Computed values

compound  system  functional  remark  change in specific resistance relative to the clean grain boundary [fΩ m²]  specific resistance [fΩ m²]  1 − T̄ (T̄ = mean electron transmission probability) [%]  Landauer conductance divided by cross-sectional area [×10¹⁵ S/m²]
Zn-doped Σ3 (111)[1$\bar{1}$0] coherent twin grain boundary of fcc Ir  substitutional at Ir site, 1.3 solute atoms/nm²  r2SCAN + Landauer transport  this method missed its lab check on pure metals' clean boundaries; may not be converged  0.109  0.207  28.1  1.360
W solute at the Σ9 (114)[1$\bar{1}$0] STGB in fcc Rh  substitutional at Rh site, 3.26 solute atoms/nm²  r2SCAN + Landauer transport  this method missed its lab check on pure metals' clean boundaries; may not be converged  0.101  0.510  54.7  1.072